DFT results

tetragonal (P42/nmc) HfO2 co-doped with 12.5 at.% Sc and 12.5 at.% Ta (cation basis), stress-free, one quasi-random Hf24Sc4Ta4O64 cell by PBEsol (remark: the same calculation in r2SCAN+rVV10 missed its lab check; the tetragonal cell is distorted, and is tetragonal only on average) => energy referenced to the polar Pca21 structure 60.7 meV per formula unit